Computed values

When a neutral O vacancy (next to 1 V and 2 W) in W2TiVO8 (space group Pmm2) (24-atom cell) is calculated with HSE06, the net magnetic moment of the simulation cell (spin only) is 6 Bohr magnetons and the largest local magnetic moment (spin contribution) is 1.507 Bohr magnetons.

We ran r2SCAN+SOC on the (110) surface of InRhZrMg (space group F-43m) (film thickness 11.6 Å) and found that its calculated band-gap energy is 0.00 eV.